{"formula": "rhombohedral ZnInGaO4", "sg": "R3m, #160", "case": "Sr(Zn) defect, ordered host, defect in charge state 0", "xc": "DFT (PBEsol)", "remark": "its small supercell probably lowers the symmetry", "d(Sr–O) to the closest O atom [Å]": 2.24, "bond-stretching force constant k between Sr and its nearest O neighbor [eV/Å²]": 8.3, "d(Sr–O) for the 2nd–4th nearest O atoms [Å]": 2.30, "radial force constant kr between Sr and each of the 2nd to 4th closest neighbouring O atoms [eV/Å²]": 6.5, "5th shortest Sr–O interatomic distance [Å]": 2.51, "spring constant along the line from strontium to the 5th closest oxygen atom [eV/Å²]": 1.8}